First-principles data

crystal & space group & case & functional & result \\
\hline
NiW3B4 & Cm & +3.6% shear strain between [100] and [010] & r2SCAN & mean nearest-neighbor separation 2.017 angstrom; shortest bond length from W to its first coordination sphere 2.242 angstrom; first-shell W bond distance (max.) 2.418 angstrom \\
Zr2Al & P63/mmc & on the lattice of Ti2Al & r2SCAN & mean nearest-neighbor separation 2.669 angstrom; average Zr-site bond length (first coordination sphere) 2.891 angstrom \\
palmierite-type strontium orthovanadate & - & -3.6% biaxial strain in the (0001) plane, other dimensions held & r2SCAN & mean nearest-neighbor separation 1.868 angstrom; shortest bond length from V to its first coordination sphere 1.694 angstrom; first-shell V bond distance (max.) 1.695 angstrom \\
ZrPtS3Te & P3m1 & on the lattice of ZrHfS3Te & r2SCAN+rVV10 & mean nearest-neighbor separation 2.549 angstrom; ⟨dNN⟩ (Pt site, 6-fold coordination) 2.437 angstrom \\